crystal  space group  system  method  remark  result
α-quartz SiO2  -  tin–vacancy defect pair (Sn_Si–V_O), charge -1, spin 1/2, about C1 symmetry, nucleus: O with 2 Si at 1.61 to 1.62 Å, 3.35 Å from the atom with the most spin  r²SCAN on HSE06 geometries  in a test radical the isotropic part was over 25% off the all-electron value  a_iso(¹⁷O) -17.6 MHz; ¹⁷O anisotropic hfi parameter (A∥ − a)/2 -1.58 MHz
ordered Hf0.5Zr0.5O2  Pc  lanthanum dopant on a zirconium site, polar orthorhombic phase, Hf and Zr in alternate (001) planes, charge 0, spin 1/2, about C1 symmetry, nucleus: O with 2 Zr at 2.03 to 2.18 Å and 1 Hf at 2.13 Å, 4.56 Å from the atom with the most spin  DD-PBE0 on HSE06 geometries  a lower, rearranged state exists  a_iso(¹⁷O) -2.29 MHz; ¹⁷O anisotropic hfi parameter (A∥ − a)/2 -3.06 MHz; ¹⁷O quadrupolar coupling constant C_Q 1.38 MHz; Voronoi spin population of the atom 0.017 electrons
α-Al2O3  R-3c  vacancy of Al, charge +2, spin 3/2, about C1 symmetry, nucleus: O with 3 Al at 1.87 to 1.93 Å, with the most spin, mean of 2 alike  HSE  a lower, rearranged state exists; the state is in doubt  a_iso(¹⁷O) -16.8 MHz; ¹⁷O anisotropic hfi parameter (A∥ − a)/2 -40.9 MHz; ¹⁷O quadrupolar coupling constant C_Q -13.2 MHz; asymmetry of the EFG tensor 0.21; Voronoi spin population of the atom 0.791 electrons; atomic s spin population ρ_s (PAW sphere) 0.012 electrons
monoclinic HfO2  -  cobalt dopant on a hafnium site, charge -1, spin 2, about C1 symmetry, nucleus: O with 3 Hf at 2.10 to 2.19 Å and 1 Co at 2.31 Å, 2.31 Å from the atom with the most spin  PBEsol on HSE06 geometries  -  a_iso(¹⁷O) -8.20 MHz; ¹⁷O anisotropic hfi parameter (A∥ − a)/2 -2.58 MHz; ¹⁷O quadrupolar coupling constant C_Q -1.39 MHz; Voronoi spin population of the atom 0.056 electrons